Simulation summary

rock-salt ZrN [#225], -3% isotropic strain within the (111) plane by HSEsol -> DOS near E_F (about ±0.2 eV) 0.264 states/eV per atom, Fermi velocity averaged over the Fermi surface 11.79 10⁵ m/s
Ni2AuCd [#123], +0.5% strain applied along the [100] axis by HSEsol+SOC -> DOS near E_F (about ±0.2 eV) 0.317 states/eV per atom, Fermi velocity averaged over the Fermi surface 6.541 10⁵ m/s
CaAg2GeSi [#107] by LDA -> E_f -0.4 eV atom⁻¹
Cd2Be4S5Se [R3m] by r2SCAN+D3(BJ) -> direction-averaged hole mass m_h (harmonic mean) 0.753 m_0